When an O atom (bonded to 4 Zn; 3.07 Å from the defect) at interstitial H (charge +1; as a hydroxyl; nearest metals Zn at 2.4 Å, Zn at 2.5 Å, In at 2.7 Å, In at 2.7 Å and Zn at 3.0 Å) in amorphous In-Zn oxide (In:Zn = 1:2) is calculated with HSE06 on r²SCAN geometries (remark: such values missed their lab check; a learned potential made the glass), the quadrupole coupling C_Q of ¹⁷O is -2.80 MHz.